## α-cristobalite SiO2(101) with 4.9 single silanols per nm², band of the Hf-Cl stretch of Cl bonded to Hf (the lower in wavenumber of 2 such; one mode per cell) at the reacting site after the step O-HfCl3* + N2H4 → O-HfCl2(NHNH2)* + HCl (earlier: HfCl4 binds at O-H and loses Cl as HCl), 1.6 nm² cell
r2SCAN+rVV10 results
remark: such values missed their lab check in r2SCAN+rVV10; the product may have lower forms; less sure, as it couples to atoms that were held
harmonic wavenumber: 317 cm-1
harmonic wavenumber with D in place of H: 319 cm-1

## aluminum nitride (AlN), As_N center, charge +3, spin 1/2, about C1 symmetry, nucleus: Al with 4 N at 1.87 to 1.97 Å, 3.13 Å from the atom with the most spin
DD-PBE0 on HSE06 geometries results
remark: the isotropic part lacks core polarization
isotropic ²⁷Al hyperfine coupling a: 10.3 MHz
axial ²⁷Al hyperfine coupling b (A∥ = a + 2b): 1.21 MHz

## near-interface oxygen vacancy in a-Al₂O₃/a-InGaZn₄O₇, a-InGaZn₄O₇ side, 1.0 Å from interface 1, local coordination 1 Al + 2 Ga + 1 Zn
r2SCAN meta-GGA results
remark: one site in one model; shallow levels aren't counted; a lower structure may be missing
stable charge across the gap of amorphous InGaZn4O7: 2 e

## dissociative ionization of gaseous In(NH₂) by electron impact yielding In⁺ + NH₂ + 2 e⁻
ωB97M-V//ωB97X-D3(BJ) results
remark: not checked against measurements
thermochemical threshold energy at 0 K: 8.81 eV

## the reaction MoO2Cl2* + Si* → MoO2Cl* + SiCl* on Si-terminated tetragonal MoSi2(112) precovered with 16.9 Si per nm², 1.24 nm² cell
harmonic transition-state theory on optB88-vdW//rev-vdW-DF2 results
remark: the same calculation in rev-vdW-DF2 missed its lab check on clean surfaces' barriers; the surface itself rearranges; the layer rearranges into a lower form than its reference; the layer has a lower arrangement that the search missed; the barrier may be too low, as DFT didn't follow the whole path; DFT didn't follow the whole path; may be too fast, as any rise to the separated fragments isn't counted
log10 of the forward rate constant in s⁻¹ (200 °C, per site at unit coverages): 8.9
log10 of the forward rate constant in s⁻¹ (300 °C, per site at unit coverages): 9.4
log10 of the forward rate constant in s⁻¹ (400 °C, per site at unit coverages): 9.7

## an O vacancy holding one H in amorphous In-Ga oxide (In:Ga = 1:1), charge -1, with H bonded to Ga at 1.56 Å, and 2.77 Å from the nearest O
r2SCAN meta-GGA results
remark: a learned potential made the glass; this method's wavenumbers just missed their lab check
highest harmonic wavenumber of H: 1880 cm-1
Bader charge of H: -0.40 e

## reaction TaCp(CO)4* → TaCp(CO)3* + CO* on Si-terminated TaSi2(10-12)
optB88-vdW//rev-vdW-DF2 results
remark: the same calculation in rev-vdW-DF2 missed its lab check; no saddle, and the path may rise further
energy of the proposed path's top relative to the gas-phase reactant: -0.92 eV

## Pd5TlSe (P4/mmm), r2SCAN structure
r2SCAN with spin–orbit coupling + Boltzmann transport with a constant mean free path results
remark: the same calculation in r2SCAN missed its lab check
ordinary weak-field Hall coefficient at 295 K (negative if electron-like) (field along a): -3.89 ×10⁻¹⁰ m³/C
ordinary weak-field Hall coefficient at 295 K (negative if electron-like) (field along c): -3.96 ×10⁻¹⁰ m³/C
ordinary weak-field Hall coefficient at 295 K (negative if electron-like) (averaged over directions): -3.91 ×10⁻¹⁰ m³/C